Computed values

CsCuF3 [I4/mcm], neutral Cu vacancy, 30-atom cell | r2SCAN+SOC | mean density of states in a window of roughly ±0.4 eV centred on EF 0.299 states/eV per atom
PdPt3Si4Zr2 [No. 115] | DFT (r2SCAN) | mean density of states in a window of roughly ±0.4 eV centred on EF 0.356 states/eV per atom
HgNa [No. 63], (001) surface plane, 5.1-Å-thick slab | r2SCAN+D4 (remark: doubtful) | vacuum work function 2.7 eV
Al4FeMn [No. 123] | DFT (r2SCAN) | net magnetic moment μ 0.4 Bohr magnetons per atom